Computed values

Task: estimate the DFT-HSE06 result for RhAl3 [P63/mmc].
Answer: calculated band gap E$_{g}$ 0.00 eV

Task: estimate the DFT-PBEsol result for NbLa$_{3}$O$_{7}$ [Cmcm, No. 63] (+2.4% shear strain between [001] and [100]).
Answer: strain energy 2.407 meV atom⁻¹ and shear stress σ$_{s}$ 2.194 GPa